{"compound": "lonsdaleite silicon(10-10) surface", "system": "16.6 Å film, hydrogen-capped", "method": "revTPSS", "CBM depth below vacuum [eV]": 3.96}
{"compound": "W3S5Se", "system": "neutral tungsten monovacancy (VW) (next to 5 S and 1 Se) in a sheet, 27-atom cell", "method": "HSE06", "remark": "doubtful", "CBM depth below vacuum [eV]": 5.11}
{"compound": "BiSbSeTe2", "space_group": "#160", "system": "free-standing 2D crystal, 1 layer", "method": "PBE+D3", "remark": "doubtful", "CBM depth below vacuum [eV]": 4.17}
{"compound": "Sn2TiS6", "space_group": "#12", "system": "free-standing 2D crystal, 2 layers", "method": "AM05", "CBM depth below vacuum [eV]": 5.80}
{"compound": "rocksalt lead selenide(1 1 0) surface", "system": "8.8 Å film", "method": "revTPSS", "CBM depth below vacuum [eV]": 3.48, "experimental value": "PbSe (Fm-3m): electron affinity = 4.2 eV"}
{"compound": "ordered InP0.6Sb0.4(1 0 0) surface", "space_group": "#44", "system": "4.3 Å film", "method": "r2SCAN+D3(BJ)", "CBM depth below vacuum [eV]": 3.58}
{"compound": "t-tellurium(0001) surface", "system": "5.9 Å film", "method": "r²SCAN", "CBM depth below vacuum [eV]": 5.52, "experimental value": "Te (P3121): electron affinity = 4.6 eV"}
{"compound": "Bi2MnTe4", "space_group": "#166", "system": "free-standing 2D crystal, 2 layers", "method": "optB88-vdW", "CBM depth below vacuum [eV]": 4.17}
{"compound": "Cd2MgTe3(11-20) surface", "space_group": "#156", "system": "4.6 Å film", "method": "HSE06", "CBM depth below vacuum [eV]": 3.11}
{"compound": "KCsS(1 1 0) surface", "space_group": "#216", "system": "10.9 Å film", "method": "r²SCAN", "CBM depth below vacuum [eV]": 1.02}
{"compound": "GaBAs2(11-20) surface", "space_group": "#160", "system": "11.2 Å film", "method": "PBE", "CBM depth below vacuum [eV]": 4.38}
{"compound": "FeMgF4(1 0 0) surface", "space_group": "#65", "system": "10.0 Å film", "method": "r²SCAN", "CBM depth below vacuum [eV]": 4.37}